## Ba2Pd6ZnGe [C2/m]
DFT (r2SCAN) results
reflectance (450 nm): 54 %
reflectance (550 nm): 51 %
reflectance (633 nm): 50 %
reflectance (650 nm): 50 %

## BaAl$_3$Si [I4mm]
DFT (r2SCAN) results
reflectance (450 nm): 61 %
reflectance (550 nm): 57 %
reflectance (633 nm): 57 %
reflectance (650 nm): 57 %

## SnSb [I4mm]
r2SCAN+rVV10 results
reflectance (450 nm): 72 %
reflectance (550 nm): 70 %
reflectance (633 nm): 70 %
reflectance (650 nm): 69 %

## Mg7Au [Fm-3m]
DFT (r2SCAN) results
reflectance (450 nm): 87 %
reflectance (550 nm): 87 %
reflectance (633 nm): 87 %
reflectance (650 nm): 87 %

## Sc$_2$AuAlC [P4/mmm]
DFT (r2SCAN) results
reflectance (450 nm): 43 %
reflectance (550 nm): 46 %
reflectance (633 nm): 49 %
reflectance (650 nm): 50 %

## ScHfFeRu [F-43m]
DFT (r2SCAN) results
reflectance (450 nm): 48 %
reflectance (550 nm): 47 %
reflectance (633 nm): 51 %
reflectance (650 nm): 50 %

## FeRuRhSn [F-43m]
DFT (r2SCAN) results
reflectance (450 nm): 54 %
reflectance (550 nm): 56 %
reflectance (633 nm): 55 %
reflectance (650 nm): 55 %

## La$_4$BiSe$_3$ [I4/mmm]
r2SCAN+rVV10 results
reflectance (450 nm): 23 %
reflectance (550 nm): 23 %
reflectance (633 nm): 20 %
reflectance (650 nm): 18 %

## Sr$_2$YRh$_4$Sb$_3$ [P-4m2]
DFT (r2SCAN) results
reflectance (450 nm): 44 %
reflectance (550 nm): 42 %
reflectance (633 nm): 49 %
reflectance (650 nm): 48 %

## Rh$_3$IrPt$_4$ [C2/m]
DFT (r2SCAN) results
reflectance (450 nm): 76 %
reflectance (550 nm): 81 %
reflectance (633 nm): 82 %
reflectance (650 nm): 83 %

## Ag5Al4 [P-1]
DFT (r2SCAN) results
reflectance (450 nm): 71 %
reflectance (550 nm): 69 %
reflectance (633 nm): 70 %
reflectance (650 nm): 70 %

## HfCoIn$_5$ [P4/mmm]
DFT (r2SCAN) results
reflectance (450 nm): 58 %
reflectance (550 nm): 57 %
reflectance (633 nm): 51 %
reflectance (650 nm): 51 %

## Ag$_2$NiO$_3$ [P-3m1]
r2SCAN+U results
reflectance (450 nm): 6 %
reflectance (550 nm): 52 %
reflectance (633 nm): 74 %
reflectance (650 nm): 76 %

## Ti$_2$RhPt$_6$ [C2/m]
DFT (r2SCAN) results
reflectance (450 nm): 64 %
reflectance (550 nm): 63 %
reflectance (633 nm): 61 %
reflectance (650 nm): 62 %

## La$_2$Pd$_4$Zn$_3$Al [P-4m2]
DFT (r2SCAN) results
reflectance (450 nm): 49 %
reflectance (550 nm): 59 %
reflectance (633 nm): 60 %
reflectance (650 nm): 60 %

## SrCu2In2 [C2/m]
DFT (r2SCAN) results
reflectance (450 nm): 48 %
reflectance (550 nm): 48 %
reflectance (633 nm): 58 %
reflectance (650 nm): 61 %

## Zr2TiNb [Fm-3m]
DFT (r2SCAN) results
reflectance (450 nm): 44 %
reflectance (550 nm): 43 %
reflectance (633 nm): 50 %
reflectance (650 nm): 52 %

## Y$_3$Mg$_3$CuAg$_2$ [P-62m]
DFT (r2SCAN) results
reflectance (450 nm): 57 %
reflectance (550 nm): 67 %
reflectance (633 nm): 68 %
reflectance (650 nm): 68 %

## Zr2CuP [Amm2]
DFT (r2SCAN) results
reflectance (450 nm): 47 %
reflectance (550 nm): 47 %
reflectance (633 nm): 45 %
reflectance (650 nm): 45 %

## Sr$_3$LaAu$_4$ [Im-3m]
DFT (r2SCAN) results
reflectance (450 nm): 10 %
reflectance (550 nm): 59 %
reflectance (633 nm): 76 %
reflectance (650 nm): 76 %

## Li$_4$RhH$_5$ [I4/mmm]
DFT (r2SCAN) results
reflectance (450 nm): 11 %
reflectance (550 nm): 25 %
reflectance (633 nm): 37 %
reflectance (650 nm): 41 %

## BaZn$_2$In$_2$ [I4/mmm]
DFT (r2SCAN) results
reflectance (450 nm): 57 %
reflectance (550 nm): 57 %
reflectance (633 nm): 56 %
reflectance (650 nm): 55 %

## Sc$_3$HfRu$_4$ [R-3m]
DFT (r2SCAN) results
reflectance (450 nm): 41 %
reflectance (550 nm): 46 %
reflectance (633 nm): 38 %
reflectance (650 nm): 36 %

## Sr$_2$Ir$_3$CuAs$_4$ [P-4m2]
DFT (r2SCAN) results
reflectance (450 nm): 36 %
reflectance (550 nm): 42 %
reflectance (633 nm): 53 %
reflectance (650 nm): 56 %